AM05 predicts that Pt2BiTe3 [No. 164] has a density of states within about 0.4 eV of the Fermi energy of 0.445 states/eV per atom.
hybrid DFT (HSE06) gives Hf2Ti2GeSi7 [No. 5] a density of states within about 0.4 eV of the Fermi energy of 0.278 states/eV per atom.
DFT (r2SCAN) predicts that a phosphorus-on-sulfur substitution in Cs2WSBr5 [No. 107] (1 out of 4) (remark: doubtful: the average over energy may be far from the value at the Fermi level itself, and can even change the other way) has a density of states within about 0.4 eV of the Fermi energy of 0.307 states/eV per atom.
DFT (PBEsol) gives TaRuCu3Pt [No. 160] a density of states within about 0.4 eV of the Fermi energy of 0.821 states/eV per atom.
DFT (PBEsol) predicts that a gold-on-iron substitution (next to 8 Al and 4 Fe) in Fe3Al4 [No. 12] (doped with 11.1% gold) has a density of states within about 0.4 eV of the Fermi energy of 0.593 states/eV per atom, a spin polarisation in the vicinity of the Fermi level of -35.58 %, a total spin magnetic moment of the cell of 12.81 μB and a largest atomic spin magnetic moment of 1.779 μB.
HSEsol predicts that a tungsten-on-titanium substitution (14-fold site) in Ti3NbMn4 [No. 47] (1 out of 12) has a density of states within about 0.4 eV of the Fermi energy of 0.714 states/eV per atom.
DFT-LDA predicts that La4GeP2Se [No. 10] has a density of states within about 0.4 eV of the Fermi energy of 0.303 states/eV per atom.
DFT (r2SCAN) gives La6AuIn2 [P-62m] a density of states within about 0.4 eV of the Fermi energy of 1.251 states/eV per atom.
hybrid DFT (HSE06) gives ZrCuGe2 [No. 129] a density of states within about 0.4 eV of the Fermi energy of 0.317 states/eV per atom.
HISS predicts that Ca2RhN2 [I4/mmm] (remark: doubtful: the cells may be in different spin or electronic states, so their differences needn't come from the stated change) has a density of states within about 0.4 eV of the Fermi energy of 0.475 states/eV per atom.
hybrid DFT (HSE06) predicts that Mn2RuZnN [P4/mmm] has a density of states within about 0.4 eV of the Fermi energy of 0.308 states/eV per atom, a spin polarisation in the vicinity of the Fermi level of -18.31 % and a largest atomic spin magnetic moment of 3.553 μB.
DFT-LDA predicts that a silicon-on-germanium substitution (4-fold site) in Ca2CuZn4Ge3 [No. 21] (1 out of 9) has a density of states within about 0.4 eV of the Fermi energy of 0.258 states/eV per atom.